Within HSE06, a near-interface O vacancy in a-SiO2/β-Ga2O3(-201) (site 1.7 Å inside β-Ga2O3, measured from interface 1, coordinated by 3 Ga) (remark: one site in one model; a metastable level; a nearby site is lower; a lower state of another sort isn't counted; not converged with the cell's size; this method missed its lab check) is found to have a transition level above valence band of β-Ga2O3 (+2/+1) of 3.15 eV, a transition level below conduction band of β-Ga2O3 (+2/+1) of 1.05 eV, a transition level above valence band of amorphous SiO2 (+2/+1) of 4.00 eV and a transition level below conduction band of amorphous SiO2 (+2/+1) of 3.48 eV.

an O vacancy with 2 N in place of 2 O beside it near the interface of amorphous Al2O3 on β-Ga2O3(-201) (in the amorphous Al2O3, 1.1 Å away from interface 1) was studied in HISS (remark: one site in one model; one charge is only metastable; the glass itself may hold the carrier; the defect moves or rebonds away from this site; includes a wider rearrangement of the stack; the same calculation in HSE06 missed its lab check), where its transition level above valence band of β-Ga2O3 (0/-2) equals 6.14 eV.